First-principles data

The (001) facet of K₂CuSbSe₄ (I4̄) was studied in DFT-r2SCAN, where its surface formation energy equals 0.29 J/m^2.
Within DFT-r2SCAN, the (0001) facet of Pt₃Te₈ (P3̄m1) is found to have a surface formation energy of 0.29 J/m^2.